Calculations on carbon-doped InAlP₂ (P-4m2) containing 6.8×10²⁰ cm⁻³ of substitutional C_Al (6.25% of that sublattice) (ordered alloy host, neutral dopants in a periodic supercell, lattice fixed at undoped r2SCAN values, Cs site, without spin-orbit coupling) with r2SCAN (remark: not checked against measurements; another form is close in energy, and other methods may prefer it) yield a theoretical centroid of the majority-spin C p-derived in-gap level, measured from the valence band maximum of 0.33 eV, a theoretical bottom of the majority-spin C p level in the gap above the valence band edge of 0.26 eV, a theoretical top of the majority-spin C p impurity band in the band gap, measured from the valence band maximum of 0.42 eV, a filling fraction of the majority-spin C p impurity level within the gap of 100 % and a majority-spin C p gap-level weight on C of 29 %.